According to PBEsol, NiCoYAs₂ (P4/nmm) has a calculated Eg of 0.00 eV.